First-principles data

Calculations on gaseous AlCl2(OiPr) (name: dichloro(isopropoxo)aluminium) with G0W0@ωB97X-D3(BJ)//ωB97X-D3(BJ) (remark: not checked against measurements) yield a binding energy of occupied level 14, counted from the highest, with levels of like energy grouped of 16.7 eV, a binding energy of occupied level 15, counted from the highest, with levels of like energy grouped of 20.0 eV, a binding energy of occupied level 16, counted from the highest, with levels of like energy grouped of 22.8 eV, a binding energy of occupied level 17, counted from the highest, with levels of like energy grouped of 24.9 eV, a binding energy of occupied level 18, counted from the highest, with levels of like energy grouped of 25.2 eV and a binding energy of occupied level 19, counted from the highest, with levels of like energy grouped of 30.9 eV.
With G0W0@ωB97X-D3(BJ)//ωB97X-D3(BJ), we obtain for gaseous CF3SF5 (name: trifluoromethylsulfur pentafluoride) (remark: not checked against measurements) a binding energy of occupied level 14, counted from the highest, with levels of like energy grouped of 39.6 eV.
With G0W0@ωB97X-D3(BJ)//ωB97X-D3(BJ), we obtain for gaseous [GaI3]2 (name: gallium triiodide dimer) (remark: not checked against measurements) a binding energy of occupied level 14, counted from the highest, with levels of like energy grouped of 21.2 eV, a binding energy of occupied level 15, counted from the highest, with levels of like energy grouped of 21.4 eV, a binding energy of occupied level 16, counted from the highest, with levels of like energy grouped of 21.8 eV, a binding energy of occupied level 17, counted from the highest, with levels of like energy grouped of 22.7 eV and a binding energy of occupied level 18, counted from the highest, with levels of like energy grouped of 27.5 eV.